Within r2SCAN meta-GGA, C6 Cs2 Mn1 N6 Na1 (P2₁/c) is found to have a depth of the opposite-spin VBM below the overall VBM of 1.13 eV and a width of the fully spin-polarized energy window above the CBM of 2.52 eV. Within r2SCAN+U, Ga2 Mg1 O6 V1 (P1) is found to have a depth of the opposite-spin VBM below the overall VBM of 1.39 eV and a width of the fully spin-polarized energy window above the CBM of 0.76 eV.